First-principles data

At the PBE level, the (111) face of AgSn2 intermetallic (Fm-3m, #225) (film thickness 11.8 Å) (remark: doubtful) shows a density of states within about 0.2 eV of the Fermi energy of 0.489 states/eV per atom.
According to LDA, TiTaCN(11-20) surface (R3m, #160) (film thickness 9.2 Å) has a density of states within about 0.2 eV of the Fermi energy of 0.355 states/eV per atom.
At the PBE level, the (11-20) face of TaAl intermetallic (R-3m, #166) (film thickness 5.8 Å) shows a density of states within about 0.2 eV of the Fermi energy of 0.810 states/eV per atom.
At the PBE+D3 level, Si2CGe (R3m) shows a density of states within about 0.2 eV of the Fermi energy of 0.099 states/eV per atom.
At the PBE level, GeP3(10-11) surface (R-3m, #166) (film thickness 15.4 Å) shows a density of states within about 0.2 eV of the Fermi energy of 0.206 states/eV per atom.
According to PBE, the (110) face of LaNiSi (lanthanum nickel silicide) (I4_1md, #109) (film thickness 7.4 Å) has a density of states within about 0.2 eV of the Fermi energy of 0.704 states/eV per atom.
According to PW91, the (0001) face of Ru2Ir intermetallic (P-3m1, #164) (film thickness 13.2 Å) has a density of states within about 0.2 eV of the Fermi energy of 1.162 states/eV per atom.
According to optB88-vdW, a 2D slab of ordered HfSe1.5Te0.5 (Cm, #8) (2L) (remark: doubtful) has a density of states within about 0.2 eV of the Fermi energy of 0.101 states/eV per atom.
At the PBE level, the (10-10) surface of MnBi (P63/mmc) (7.5 Å film) shows a density of states within about 0.2 eV of the Fermi energy of 0.498 states/eV per atom, an electron spin polarization in an energy window around E_F of -15.59 % and a maximum local spin moment of 3.659 Bohr magnetons.
At the PBEsol level, RuPt4 (Immm) shows a density of states within about 0.2 eV of the Fermi energy of 1.295 states/eV per atom.
At the PBEsol level, the (0001) face of FeCo2 intermetallic (P-3m1, #164) (film thickness 12.1 Å) shows a density of states within about 0.2 eV of the Fermi energy of 1.291 states/eV per atom, an electron spin polarization in an energy window around E_F of -59.25 % and a maximum local spin moment of 2.368 Bohr magnetons.
At the r2SCAN level, the (010) surface of Ta2VC3 (Immm) (10.9 Å film) shows a density of states within about 0.2 eV of the Fermi energy of 0.437 states/eV per atom.